Relaxed structures from a DFT study of interstitial Al inside the layer in free-standing monolayer 2H-MoSe2

They can include metastable forms and reference structures, such as a clean host or a free molecule. Learned potentials proposed many of the starting structures, and made any amorphous part.

A slab (AlMo36Se72, charge -1), relaxed in HSE06:
109
Lattice="19.6876 0 0 -9.8438 17.05 0 0 0 19" pbc="T T F"
Se -1.644 4.954 7.738
Se -8.02 15.997 7.738
Se 4.732 15.997 7.738
Se 6.57 1.896 7.848
Se 9.829 1.896 7.848
Se -3.297 7.647 7.845
Se 0.009 7.647 7.845
Se 3.282 7.59 7.848
Se 13.117 7.59 7.848
Se -4.916 10.427 7.841
Se -1.644 10.443 7.84
Se 1.628 10.427 7.841
Se 4.912 10.413 7.848
Se 11.487 10.413 7.848
Se -6.515 13.219 7.846
Se 3.226 13.219 7.845
Se -3.267 13.253 7.84
Se -0.022 13.253 7.84
Se -4.861 16.082 7.845
Se -1.644 16.094 7.841
Se 1.573 16.082 7.846
Se 0.036 1.92 7.899
Se 3.302 1.878 7.859
Se 13.097 1.879 7.859
Se 16.363 1.919 7.899
Se 4.917 4.737 7.856
Se 8.2 4.741 7.85
Se 11.483 4.737 7.856
Se 1.634 4.768 7.859
Se 14.766 4.768 7.859
Se 6.561 7.579 7.85
Se 9.838 7.579 7.85
Se 8.2 10.424 7.857
Se 6.531 13.252 7.859
Se 9.868 13.251 7.859
Se 8.2 16.059 7.899
Al 18.043 0.949 9.5
Mo 4.936 2.833 9.5
Mo 8.2 2.846 9.5
Mo 11.464 2.833 9.5
Mo 1.684 2.871 9.5
Mo 14.715 2.871 9.5
Mo -1.645 3.276 9.5
Mo 3.277 5.706 9.5
Mo 6.561 5.687 9.5
Mo 9.838 5.687 9.5
Mo 13.122 5.706 9.5
Mo -3.267 5.777 9.5
Mo -0.022 5.777 9.5
Mo 4.921 8.526 9.5
Mo 8.2 8.525 9.5
Mo 11.479 8.526 9.5
Mo -4.936 8.557 9.5
Mo -1.644 8.574 9.5
Mo 1.648 8.557 9.5
Mo -6.546 11.345 9.5
Mo 3.258 11.345 9.5
Mo -3.278 11.373 9.5
Mo -0.011 11.373 9.5
Mo 6.541 11.359 9.5
Mo 9.858 11.359 9.5
Mo -8.119 14.181 9.5
Mo -4.885 14.187 9.5
Mo -1.644 14.202 9.5
Mo 1.596 14.187 9.5
Mo 4.83 14.181 9.5
Mo 8.2 14.155 9.5
Mo -9.473 16.837 9.5
Mo 6.185 16.836 9.5
Mo -6.496 16.99 9.5
Mo -3.254 17.047 9.5
Mo -0.034 17.047 9.5
Mo 3.208 16.991 9.5
Se 0.036 1.92 11.101
Se 3.302 1.878 11.141
Se 13.098 1.879 11.141
Se 16.363 1.919 11.101
Se 4.917 4.737 11.144
Se 8.2 4.741 11.15
Se 11.483 4.737 11.144
Se 1.633 4.768 11.141
Se 14.766 4.768 11.141
Se 6.561 7.579 11.15
Se 9.838 7.579 11.15
Se 8.2 10.424 11.144
Se 6.531 13.252 11.141
Se 9.868 13.251 11.141
Se 8.2 16.059 11.101
Se 6.57 1.896 11.152
Se 9.83 1.896 11.152
Se -3.297 7.647 11.154
Se 0.009 7.647 11.154
Se 3.282 7.59 11.152
Se 13.117 7.59 11.152
Se -4.916 10.427 11.159
Se -1.644 10.443 11.16
Se 1.628 10.427 11.159
Se 4.912 10.413 11.152
Se 11.487 10.413 11.153
Se -6.515 13.219 11.154
Se 3.226 13.219 11.155
Se -3.267 13.253 11.16
Se -0.022 13.253 11.16
Se -4.861 16.082 11.155
Se -1.644 16.094 11.159
Se 1.573 16.082 11.154
Se -1.644 4.954 11.262
Se -8.02 15.997 11.262
Se 4.732 15.997 11.262

A slab (AlMo36Se72, charge -2, net moment 1 μB), relaxed in r2SCAN+rVV10:
109
Lattice="19.822 0 0 -9.911 17.1663 0 0 0 19" pbc="T T F"
Se -1.649 4.973 7.72
Se -8.08 16.112 7.724
Se 4.785 16.113 7.705
Se 6.617 1.908 7.842
Se 9.904 1.908 7.84
Se 4.955 4.767 7.848
Se 8.262 4.771 7.845
Se 11.57 4.769 7.848
Se 3.309 7.637 7.842
Se 6.612 7.63 7.845
Se 9.912 7.629 7.845
Se 13.213 7.639 7.839
Se -3.315 7.694 7.841
Se 0.013 7.693 7.84
Se -4.943 10.496 7.83
Se -1.65 10.511 7.833
Se 1.647 10.498 7.834
Se 4.953 10.484 7.841
Se 8.264 10.496 7.848
Se 11.57 10.484 7.84
Se -6.557 13.309 7.841
Se -3.285 13.342 7.833
Se -0.015 13.343 7.834
Se 3.256 13.312 7.838
Se -4.893 16.191 7.841
Se -1.647 16.203 7.834
Se 1.594 16.191 7.839
Se 0.034 1.928 7.896
Se 3.324 1.887 7.853
Se 13.197 1.883 7.858
Se 16.482 1.924 7.886
Se 1.645 4.796 7.853
Se 14.876 4.795 7.855
Se 6.577 13.349 7.858
Se 9.939 13.346 7.853
Se 8.253 16.173 7.888
Mo 9.884 -0.001 9.499
Al 18.166 0.952 9.503
Mo 1.697 2.888 9.5
Mo 4.968 2.854 9.5
Mo 8.263 2.863 9.499
Mo 11.542 2.857 9.499
Mo 14.834 2.882 9.5
Mo -1.664 3.297 9.5
Mo 3.306 5.736 9.499
Mo 6.609 5.723 9.499
Mo 9.916 5.721 9.499
Mo 13.218 5.744 9.499
Mo -3.266 5.801 9.499
Mo -0.028 5.805 9.499
Mo -4.969 8.617 9.499
Mo -1.65 8.629 9.499
Mo 1.661 8.614 9.499
Mo 4.96 8.584 9.499
Mo 8.261 8.587 9.499
Mo 11.566 8.584 9.499
Mo -6.582 11.415 9.499
Mo -3.297 11.448 9.498
Mo -0.003 11.445 9.498
Mo 3.289 11.424 9.499
Mo 6.596 11.429 9.499
Mo 9.931 11.438 9.499
Mo -8.173 14.293 9.5
Mo -4.913 14.283 9.499
Mo -1.652 14.301 9.499
Mo 1.618 14.284 9.499
Mo 4.861 14.31 9.499
Mo 8.262 14.264 9.499
Mo -9.54 16.939 9.501
Mo 6.222 16.947 9.5
Mo -6.548 17.101 9.5
Mo 3.263 17.081 9.499
Mo -3.27 17.158 9.499
Se 0.035 1.928 11.106
Se 3.324 1.887 11.146
Se 13.196 1.882 11.141
Se 16.481 1.925 11.116
Se 1.645 4.797 11.147
Se 14.876 4.796 11.144
Se 6.577 13.348 11.141
Se 9.939 13.345 11.146
Se 8.253 16.171 11.114
Se 6.617 1.907 11.156
Se 9.904 1.907 11.158
Se 4.955 4.767 11.151
Se 8.262 4.771 11.153
Se 11.57 4.769 11.15
Se 3.309 7.638 11.156
Se 6.612 7.63 11.153
Se 9.912 7.63 11.153
Se 13.213 7.639 11.158
Se -3.315 7.694 11.157
Se 0.013 7.693 11.158
Se -4.943 10.497 11.167
Se -1.65 10.511 11.163
Se 1.646 10.498 11.163
Se 4.953 10.484 11.157
Se 8.264 10.496 11.15
Se 11.57 10.484 11.158
Se -6.556 13.308 11.157
Se -3.284 13.342 11.164
Se -0.015 13.342 11.163
Se 3.256 13.312 11.16
Se -4.893 16.19 11.158
Se -1.647 16.203 11.164
Se 1.594 16.191 11.159
Se -1.649 4.974 11.28
Se -8.079 16.11 11.277
Se 4.784 16.112 11.295

A slab (AlMo36Se72, charge -2, net moment 1 μB), relaxed in r2SCAN+rVV10:
109
Lattice="19.822 0 0 -9.911 17.1663 0 0 0 19" pbc="T T F"
Se -1.654 4.971 7.714
Se -8.086 16.111 7.711
Se 4.777 16.111 7.725
Se 6.616 1.907 7.841
Se 9.902 1.907 7.843
Se 4.95 4.767 7.849
Se 8.258 4.771 7.846
Se 11.565 4.765 7.849
Se 3.307 7.639 7.841
Se 6.608 7.629 7.846
Se 9.909 7.629 7.846
Se 13.211 7.637 7.843
Se -3.314 7.693 7.84
Se 0.012 7.693 7.842
Se -4.948 10.496 7.837
Se -1.652 10.51 7.836
Se 1.64 10.495 7.833
Se 4.95 10.484 7.843
Se 8.256 10.495 7.849
Se 11.567 10.484 7.843
Se -6.558 13.312 7.839
Se -3.287 13.343 7.835
Se -0.018 13.342 7.835
Se 3.255 13.309 7.843
Se -4.895 16.192 7.841
Se -1.655 16.202 7.833
Se 1.59 16.192 7.843
Se 0.036 1.929 7.884
Se 3.323 1.885 7.858
Se 13.195 1.888 7.852
Se 16.486 1.932 7.892
Se 1.642 4.797 7.858
Se 14.877 4.797 7.856
Se 6.58 13.345 7.852
Se 9.941 13.348 7.856
Se 8.264 16.173 7.891
Mo 6.64 -0.001 9.5
Al 18.173 0.956 9.5
Mo 1.684 2.881 9.501
Mo 4.977 2.854 9.5
Mo 8.257 2.862 9.5
Mo 11.551 2.851 9.5
Mo 14.823 2.884 9.501
Mo -1.64 3.302 9.501
Mo 3.307 5.746 9.5
Mo 6.603 5.721 9.5
Mo 9.912 5.722 9.5
Mo 13.211 5.738 9.5
Mo -3.265 5.807 9.501
Mo -0.046 5.8 9.501
Mo -4.963 8.61 9.5
Mo -1.654 8.627 9.5
Mo 1.668 8.615 9.5
Mo 4.954 8.583 9.5
Mo 8.259 8.585 9.5
Mo 11.56 8.583 9.5
Mo -6.589 11.426 9.5
Mo -3.3 11.447 9.5
Mo -0.004 11.449 9.5
Mo 3.278 11.417 9.5
Mo 6.591 11.44 9.5
Mo 9.922 11.433 9.5
Mo -8.166 14.3 9.5
Mo -4.919 14.283 9.5
Mo -1.651 14.301 9.5
Mo 1.611 14.283 9.5
Mo 4.873 14.289 9.5
Mo 8.256 14.258 9.5
Mo 6.232 16.949 9.5
Mo -9.524 16.956 9.5
Mo -6.564 17.087 9.5
Mo 3.247 17.104 9.5
Mo -0.036 17.159 9.5
Se 0.036 1.928 11.117
Se 3.323 1.885 11.142
Se 13.195 1.888 11.149
Se 16.485 1.931 11.109
Se 1.642 4.797 11.143
Se 14.877 4.797 11.145
Se 6.58 13.345 11.148
Se 9.94 13.348 11.144
Se 8.264 16.173 11.109
Se 6.616 1.907 11.16
Se 9.902 1.907 11.158
Se 4.951 4.767 11.151
Se 8.258 4.771 11.155
Se 11.565 4.765 11.151
Se 3.307 7.639 11.16
Se 6.608 7.629 11.155
Se 9.909 7.629 11.154
Se 13.211 7.637 11.157
Se -3.314 7.693 11.161
Se 0.013 7.693 11.159
Se -4.948 10.496 11.164
Se -1.652 10.511 11.165
Se 1.64 10.495 11.168
Se 4.95 10.484 11.158
Se 8.256 10.495 11.151
Se 11.567 10.485 11.157
Se -6.558 13.312 11.161
Se -3.287 13.343 11.165
Se -0.018 13.342 11.165
Se 3.255 13.309 11.157
Se -4.895 16.192 11.159
Se -1.655 16.202 11.167
Se 1.59 16.192 11.158
Se -1.654 4.972 11.288
Se -8.086 16.111 11.289
Se 4.777 16.11 11.275

A slab (AlMo36Se72, charge -2, net moment 1 μB), relaxed in r2SCAN+rVV10:
109
Lattice="19.822 0 0 -9.911 17.1663 0 0 0 19" pbc="T T F"
Se 0.138 2.469 7.41
Se -1.656 5.049 7.689
Se 16.695 1.79 7.791
Se 13.246 1.857 7.812
Se 11.572 4.752 7.847
Se 14.897 4.757 7.804
Se 1.723 4.98 7.792
Se -3.322 7.73 7.841
Se 7.992 15.811 7.789
Se 4.871 16.09 7.85
Se 3.34 1.861 7.871
Se 6.613 1.894 7.876
Se 9.918 1.887 7.853
Se 4.968 4.783 7.892
Se 8.263 4.76 7.885
Se 6.611 7.629 7.94
Se 9.908 7.619 7.917
Se 13.211 7.637 7.872
Se 3.327 7.691 7.911
Se 0.017 7.763 7.852
Se -4.984 10.531 7.9
Se -1.667 10.549 7.885
Se 1.65 10.526 7.916
Se 3.279 13.303 7.932
Se -3.343 13.367 7.912
Se -0.018 13.353 7.896
Se -4.992 16.192 7.913
Se -1.664 16.195 7.869
Se 1.633 16.174 7.871
Se 4.942 10.462 7.962
Se 8.258 10.461 7.993
Se 11.544 10.48 7.958
Se 6.556 13.213 8.009
Se -6.681 13.379 7.982
Se 9.899 13.304 8.063
Se -8.51 16.351 8.186
Mo 18.978 0.635 8.692
Mo -1.591 3.187 9.298
Mo 14.934 2.812 9.424
Mo 1.706 3.049 9.366
Mo 8.277 2.843 9.524
Mo 11.6 2.831 9.485
Mo 4.965 2.863 9.526
Mo 9.932 5.688 9.536
Mo 13.246 5.696 9.484
Mo -3.288 5.799 9.453
Mo -0.002 5.84 9.457
Mo 3.314 5.784 9.544
Mo -4.962 8.604 9.53
Mo -1.661 8.642 9.523
Mo 6.485 16.963 9.513
Mo -3.29 17.147 9.537
Mo 3.29 17.131 9.511
Mo -0.004 17.151 9.517
Mo 6.618 5.705 9.561
Mo 8.266 8.536 9.61
Mo 11.576 8.543 9.572
Mo 1.653 8.629 9.563
Mo 4.95 8.569 9.61
Mo 3.277 11.424 9.61
Mo 13.215 11.425 9.601
Mo -3.316 11.459 9.56
Mo -0.019 11.463 9.565
Mo 4.89 14.245 9.611
Mo -4.971 14.301 9.597
Mo -1.664 14.309 9.551
Mo 1.626 14.288 9.562
Mo -6.54 17.155 9.627
Mo 6.561 11.349 9.659
Mo 9.917 11.371 9.668
Mo 8.171 14.113 9.714
Mo 11.558 14.239 9.738
Al 9.898 16.298 10.417
Se -0.034 1.88 10.746
Se 16.662 1.905 10.982
Se 13.296 1.909 11.119
Se 3.238 1.983 11.135
Se 14.928 4.712 11.09
Se 1.616 4.815 11.137
Se -1.641 4.862 11.126
Se 6.614 1.904 11.18
Se 9.951 1.898 11.161
Se 8.284 4.73 11.195
Se 11.618 4.723 11.152
Se 4.948 4.757 11.196
Se -3.307 7.644 11.164
Se 3.277 7.632 11.242
Se 9.942 7.56 11.229
Se 13.252 7.567 11.183
Se -0.02 7.669 11.179
Se -4.941 10.47 11.224
Se -1.669 10.506 11.215
Se 1.608 10.498 11.247
Se -3.299 13.354 11.225
Se -0.028 13.364 11.222
Se -1.638 16.221 11.195
Se 1.638 16.222 11.185
Se 4.86 16.185 11.25
Se 6.607 7.575 11.251
Se 4.897 10.434 11.3
Se 8.25 10.402 11.305
Se 11.603 10.411 11.271
Se 6.488 13.226 11.329
Se -6.559 13.286 11.303
Se 3.235 13.332 11.262
Se -4.876 16.217 11.252
Se 9.898 13.232 11.367
Se 7.894 15.983 11.545
Se -7.965 16.129 11.59

A slab (AlMo36Se72, charge -2, net moment 1 μB), relaxed in r2SCAN+rVV10:
109
Lattice="19.822 0 0 -9.911 17.1663 0 0 0 19" pbc="T T F"
Se 4.712 10.364 7.743
Se 11.804 10.374 7.747
Se 8.26 16.431 7.738
Se 3.334 1.937 7.844
Se 6.63 1.932 7.845
Se 9.921 1.926 7.846
Se 13.219 1.92 7.845
Se 0.038 1.983 7.825
Se 16.513 1.965 7.834
Se -1.645 4.775 7.836
Se 1.649 4.775 7.832
Se 4.966 4.786 7.843
Se 11.575 4.78 7.844
Se 14.887 4.767 7.833
Se -3.275 7.606 7.831
Se -0.027 7.606 7.83
Se 3.23 7.577 7.831
Se 13.295 7.578 7.831
Se -4.859 10.46 7.834
Se -1.654 10.47 7.832
Se 1.551 10.452 7.834
Se -6.527 13.336 7.843
Se -0.028 13.348 7.837
Se 3.217 13.313 7.836
Se -3.275 13.354 7.838
Se -4.921 16.229 7.849
Se -1.637 16.229 7.844
Se -8.208 16.253 7.845
Se 8.272 4.807 7.852
Se 6.583 7.668 7.857
Se 9.945 7.672 7.86
Se 8.254 10.593 7.902
Se 10.089 13.249 7.852
Se 6.434 13.263 7.874
Se 1.65 16.215 7.852
Se 4.952 16.217 7.856
Mo 3.344 0.034 9.501
Mo 6.633 0.022 9.501
Mo 9.916 0.016 9.501
Mo 13.216 0.016 9.501
Mo 0.085 0.139 9.501
Mo 16.473 0.104 9.5
Mo -1.634 2.891 9.501
Mo 1.676 2.902 9.501
Mo 4.979 2.885 9.501
Mo 8.275 2.889 9.501
Mo 11.572 2.877 9.501
Mo 14.875 2.892 9.501
Mo -3.289 5.718 9.501
Mo -0.004 5.72 9.501
Mo 3.284 5.703 9.5
Mo 6.602 5.75 9.5
Mo 9.938 5.75 9.5
Mo 13.252 5.702 9.5
Mo 1.59 8.546 9.5
Mo -4.894 8.55 9.5
Mo -1.651 8.565 9.501
Mo 4.824 8.554 9.5
Mo 8.258 8.594 9.499
Mo 11.703 8.562 9.5
Mo 6.158 11.246 9.499
Mo 10.342 11.247 9.499
Mo -6.486 11.387 9.5
Mo -3.26 11.439 9.501
Mo -0.049 11.435 9.501
Mo 3.179 11.371 9.5
Mo 8.242 12.637 9.499
Mo -8.123 14.349 9.501
Mo -4.902 14.307 9.501
Mo -1.649 14.314 9.501
Mo 1.604 14.286 9.501
Mo 4.805 14.318 9.5
Al 8.726 14.984 9.499
Se 8.272 4.808 11.149
Se 6.583 7.669 11.143
Se 9.945 7.673 11.139
Se 8.255 10.593 11.096
Se 10.087 13.249 11.148
Se 6.436 13.263 11.126
Se 1.65 16.215 11.149
Se 4.952 16.216 11.145
Se 3.334 1.937 11.158
Se 6.63 1.932 11.157
Se 9.921 1.927 11.156
Se 13.219 1.92 11.156
Se 0.038 1.983 11.177
Se 16.513 1.965 11.167
Se -1.645 4.775 11.165
Se 1.649 4.776 11.169
Se 4.966 4.786 11.158
Se 11.575 4.781 11.157
Se 14.887 4.767 11.168
Se -3.275 7.606 11.17
Se -0.027 7.606 11.171
Se 3.23 7.578 11.169
Se 13.294 7.578 11.17
Se -4.86 10.459 11.167
Se -1.654 10.47 11.17
Se 1.551 10.452 11.167
Se -6.527 13.336 11.159
Se -0.027 13.348 11.165
Se 3.218 13.313 11.165
Se -3.275 13.354 11.163
Se -4.921 16.229 11.153
Se -1.637 16.229 11.158
Se -8.208 16.253 11.156
Se 4.713 10.364 11.257
Se 11.803 10.374 11.253
Se 8.26 16.432 11.262

A slab (AlMo36Se72, net moment 1 μB), relaxed in r2SCAN+rVV10:
109
Lattice="19.822 0 0 -9.911 17.1663 0 0 0 19" pbc="T T F"
Al -1.651 2.861 6.915
Se 0.055 1.874 8.717
Se 3.33 1.907 8.75
Se 13.186 1.907 8.75
Se 16.461 1.874 8.716
Se -1.653 4.833 8.717
Se 1.686 4.788 8.726
Se 14.83 4.788 8.726
Se -3.319 7.652 8.75
Se -8.247 16.188 8.75
Se 4.941 16.188 8.75
Se 8.258 16.171 8.725
Se 6.615 1.905 8.765
Se 9.901 1.905 8.765
Se 4.972 4.771 8.761
Se 8.258 4.77 8.769
Se 11.544 4.771 8.761
Se 3.315 7.642 8.761
Se 6.61 7.631 8.769
Se 9.906 7.631 8.769
Se 13.201 7.642 8.761
Se 0.013 7.652 8.75
Se -4.96 10.498 8.765
Se -1.653 10.498 8.764
Se 1.653 10.498 8.765
Se 4.956 10.488 8.769
Se 8.258 10.485 8.769
Se 11.559 10.488 8.769
Se -6.603 13.344 8.765
Se 3.296 13.344 8.765
Se 6.601 13.333 8.761
Se 9.915 13.333 8.761
Se -3.304 13.351 8.768
Se -0.003 13.351 8.768
Se -4.95 16.208 8.764
Se -1.653 16.21 8.768
Se 1.644 16.208 8.764
Mo -1.653 2.86 10.335
Mo 3.301 0 10.408
Mo 6.607 0 10.423
Mo 9.908 0 10.423
Mo 13.215 0 10.408
Mo 1.672 2.887 10.386
Mo 4.964 2.861 10.416
Mo 8.258 2.862 10.425
Mo 11.552 2.861 10.415
Mo 14.844 2.887 10.386
Mo 0.033 5.726 10.386
Mo 3.312 5.727 10.408
Mo 6.61 5.725 10.425
Mo 9.906 5.725 10.425
Mo 13.204 5.726 10.408
Mo 16.483 5.726 10.386
Mo -1.653 8.581 10.408
Mo 1.656 8.59 10.416
Mo 4.959 8.584 10.425
Mo 8.258 8.582 10.428
Mo 11.556 8.584 10.425
Mo 14.86 8.59 10.416
Mo -3.306 11.444 10.423
Mo 0 11.444 10.423
Mo 3.304 11.442 10.425
Mo 6.607 11.438 10.425
Mo 9.909 11.438 10.425
Mo 13.212 11.442 10.425
Mo -4.957 14.303 10.423
Mo -1.653 14.304 10.426
Mo 1.651 14.303 10.423
Mo 4.95 14.296 10.415
Mo 8.258 14.294 10.408
Mo 11.565 14.296 10.416
Mo 6.619 17.134 10.386
Mo 9.898 17.134 10.386
Se -0.013 1.913 12.005
Se 16.529 1.913 12.005
Se -1.653 4.754 12.005
Se 3.295 1.914 12.058
Se 6.605 1.907 12.08
Se 9.911 1.907 12.079
Se 13.221 1.914 12.058
Se 1.654 4.769 12.056
Se 4.955 4.768 12.073
Se 8.258 4.769 12.083
Se 11.561 4.768 12.073
Se 14.862 4.769 12.056
Se -3.308 7.618 12.058
Se 0.002 7.618 12.058
Se 3.303 7.628 12.073
Se 6.606 7.629 12.085
Se 9.909 7.629 12.085
Se 13.212 7.628 12.073
Se -4.957 10.488 12.08
Se -1.653 10.483 12.073
Se 1.65 10.489 12.08
Se 4.955 10.489 12.083
Se 8.258 10.489 12.085
Se 11.56 10.489 12.083
Se -3.306 13.35 12.081
Se 6.607 13.35 12.073
Se 9.909 13.35 12.073
Se -6.609 13.351 12.08
Se 0 13.35 12.081
Se 3.303 13.351 12.079
Se -8.271 16.214 12.058
Se -4.963 16.215 12.073
Se -1.653 16.213 12.081
Se 1.657 16.215 12.073
Se 4.965 16.214 12.058
Se 8.258 16.208 12.056

A slab (AlMo36Se72, net moment 1 μB), relaxed in HSE06:
109
Lattice="19.6876 0 0 -9.8438 17.05 0 0 0 19" pbc="T T F"
Al 18.045 2.838 6.873
Se 0.042 1.87 8.79
Se 3.307 1.894 8.808
Se 6.572 1.892 8.82
Se 9.836 1.892 8.82
Se 13.101 1.894 8.808
Se 16.367 1.871 8.791
Se 4.938 4.739 8.819
Se 8.204 4.738 8.825
Se 11.469 4.739 8.819
Se -1.641 4.785 8.789
Se 1.675 4.756 8.789
Se 14.731 4.757 8.789
Se -3.293 7.601 8.808
Se 0.013 7.6 8.808
Se 3.292 7.591 8.819
Se 6.567 7.58 8.826
Se 9.841 7.58 8.826
Se 13.116 7.591 8.819
Se -4.923 10.429 8.82
Se -1.64 10.428 8.819
Se 1.643 10.429 8.82
Se 4.924 10.419 8.825
Se 8.204 10.415 8.826
Se 11.484 10.419 8.825
Se 6.557 13.245 8.819
Se 9.851 13.245 8.819
Se -6.555 13.255 8.82
Se -3.278 13.263 8.822
Se -0.001 13.263 8.822
Se 3.275 13.255 8.82
Se -8.189 16.081 8.808
Se -4.914 16.099 8.819
Se -1.64 16.101 8.822
Se 1.634 16.099 8.819
Se 4.91 16.081 8.808
Se 8.204 16.061 8.789
Mo -1.637 2.846 10.421
Mo 1.672 2.871 10.443
Mo 14.734 2.873 10.443
Mo 0.041 5.696 10.443
Mo 16.365 5.698 10.443
Mo 6.574 17.005 10.443
Mo 9.835 17.005 10.443
Mo 3.283 -0.001 10.46
Mo 6.566 0 10.472
Mo 9.842 0 10.472
Mo 13.125 -0.001 10.459
Mo 4.933 2.839 10.466
Mo 8.204 2.842 10.474
Mo 11.475 2.839 10.466
Mo 3.291 5.689 10.46
Mo 6.567 5.686 10.475
Mo 9.84 5.686 10.475
Mo 13.116 5.689 10.46
Mo -4.924 8.536 10.466
Mo -1.64 8.527 10.459
Mo 1.645 8.536 10.466
Mo 4.927 8.527 10.475
Mo 8.204 8.525 10.478
Mo 11.481 8.528 10.475
Mo -6.561 11.367 10.474
Mo -3.281 11.369 10.472
Mo 0.002 11.369 10.472
Mo 3.282 11.367 10.474
Mo 6.563 11.361 10.475
Mo 9.845 11.361 10.475
Mo -8.194 14.2 10.466
Mo -4.919 14.206 10.472
Mo -1.64 14.209 10.474
Mo 1.64 14.207 10.472
Mo 4.915 14.2 10.466
Mo 8.204 14.197 10.46
Se 0 1.894 12.067
Se 3.28 1.9 12.106
Se 6.564 1.893 12.123
Se 9.844 1.893 12.123
Se 13.128 1.9 12.106
Se 16.409 1.895 12.066
Se -1.641 4.737 12.067
Se 1.648 4.74 12.104
Se 4.924 4.736 12.117
Se 8.204 4.736 12.126
Se 11.484 4.736 12.117
Se 14.759 4.741 12.104
Se -3.284 7.575 12.106
Se 0.004 7.574 12.106
Se 3.282 7.58 12.117
Se 6.563 7.578 12.127
Se 9.844 7.578 12.127
Se 13.126 7.58 12.117
Se -4.92 10.422 12.123
Se -1.64 10.416 12.117
Se 1.64 10.421 12.123
Se 4.922 10.42 12.126
Se 8.204 10.419 12.127
Se 11.486 10.42 12.126
Se -6.56 13.261 12.123
Se -3.28 13.261 12.123
Se 0.001 13.261 12.123
Se 3.28 13.261 12.123
Se 6.562 13.26 12.117
Se 9.846 13.26 12.117
Se -8.207 16.101 12.106
Se -4.924 16.105 12.117
Se -1.64 16.103 12.123
Se 1.645 16.105 12.117
Se 4.928 16.102 12.106
Se 8.204 16.093 12.105

A slab (AlMo36Se72, charge +1, net moment 2 μB), relaxed in HSE06:
109
Lattice="19.6876 0 0 -9.8438 17.05 0 0 0 19" pbc="T T F"
Se 4.677 10.27 7.746
Se 3.327 1.943 7.848
Se 6.594 1.917 7.845
Se 9.857 1.905 7.847
Se 13.128 1.895 7.848
Se 0.052 1.998 7.824
Se 16.402 1.964 7.832
Se 11.488 4.739 7.846
Se 14.768 4.74 7.841
Se -1.642 4.754 7.845
Se 1.642 4.76 7.834
Se 4.938 4.752 7.845
Se 3.218 7.526 7.841
Se 13.157 7.545 7.846
Se -3.282 7.57 7.84
Se -0.035 7.565 7.838
Se 11.662 10.33 7.764
Se -4.866 10.411 7.843
Se -1.662 10.408 7.837
Se 1.531 10.383 7.836
Se 6.342 13.125 7.837
Se 3.168 13.209 7.832
Se -6.492 13.272 7.842
Se -3.259 13.272 7.841
Se -0.037 13.261 7.843
Se -4.868 16.129 7.849
Se -1.62 16.121 7.845
Se 1.642 16.106 7.85
Se -8.11 16.18 7.841
Se 8.229 16.326 7.777
Se 8.216 4.752 7.851
Se 6.552 7.589 7.853
Se 9.844 7.598 7.856
Se 8.177 10.511 7.917
Se 9.971 13.195 7.854
Se 4.942 16.085 7.876
Mo 6.601 0.026 9.5
Mo 9.857 0.011 9.5
Mo 13.126 0.002 9.5
Mo 3.35 0.05 9.5
Mo 16.401 0.123 9.501
Mo 0.136 0.172 9.501
Mo -1.624 2.874 9.5
Mo 1.675 2.904 9.5
Mo 4.961 2.871 9.5
Mo 8.224 2.858 9.5
Mo 11.492 2.85 9.5
Mo 14.766 2.863 9.5
Mo -3.284 5.688 9.5
Mo -0.003 5.689 9.5
Mo 3.269 5.667 9.5
Mo 6.567 5.702 9.5
Mo 9.857 5.701 9.5
Mo 13.137 5.668 9.5
Mo -4.9 8.516 9.5
Mo -1.658 8.518 9.5
Mo 1.584 8.499 9.5
Mo 4.839 8.469 9.5
Mo 8.189 8.53 9.5
Mo 11.535 8.507 9.5
Mo 6.1 11.155 9.5
Mo 10.197 11.217 9.5
Mo -6.49 11.346 9.5
Mo 3.154 11.293 9.5
Mo -3.26 11.374 9.5
Mo -0.057 11.36 9.5
Mo 8.099 12.583 9.5
Mo -4.873 14.222 9.5
Mo -1.643 14.224 9.5
Mo 1.592 14.199 9.5
Mo 4.756 14.151 9.5
Mo -8.063 14.284 9.501
Al 8.932 14.903 9.503
Se 8.216 4.752 11.148
Se 6.552 7.588 11.147
Se 9.844 7.598 11.144
Se 8.177 10.511 11.084
Se 9.971 13.194 11.147
Se 4.941 16.085 11.124
Se 3.327 1.943 11.152
Se 6.594 1.917 11.155
Se 9.857 1.905 11.153
Se 13.128 1.895 11.151
Se 0.052 1.999 11.176
Se 16.402 1.964 11.168
Se 11.488 4.739 11.154
Se 14.768 4.74 11.159
Se -1.642 4.755 11.154
Se 1.642 4.76 11.166
Se 4.938 4.752 11.155
Se 3.218 7.526 11.158
Se 13.158 7.545 11.154
Se -3.281 7.57 11.16
Se -0.035 7.565 11.161
Se 11.662 10.33 11.236
Se -4.865 10.411 11.157
Se -1.662 10.408 11.163
Se 1.531 10.382 11.163
Se 6.342 13.125 11.164
Se 3.168 13.209 11.168
Se -6.492 13.272 11.158
Se -3.259 13.272 11.158
Se -0.037 13.261 11.157
Se -4.867 16.129 11.151
Se -1.62 16.121 11.155
Se 1.641 16.106 11.15
Se -8.11 16.18 11.16
Se 8.229 16.327 11.226
Se 4.677 10.27 11.254
